DFT results

Formula	Space group	System	Theory	Remark	Formation energy with Fermi level in mid gap [eV]	Most stable charge with Fermi level in mid gap [e]
HfZrO4	P-1	interstitial H, an ordered alloy, with the pure elements as reservoirs	r²SCAN with HSE06 band edges	a lower state may be missing; not checked against measurements	0.08	1
tetragonal zirconium oxide	-	Cu interstitial defect (Cu_i), with the pure elements as reservoirs	rev-vdW-DF2 with HSE06 band edges	a lower state may be missing; not checked against measurements	2.86	1
wurtzite zinc(II) oxide	#186	N on the O site (NO), with the pure elements as reservoirs	r²SCAN with HSE06 band edges	not checked against measurements	4.76	0.00
zinc-blende GeSi	-	Ta interstitial defect (Ta_i), with the pure elements as reservoirs	r²SCAN with HSE06 band edges	a lower state may be missing; not checked against measurements	3.47	0.00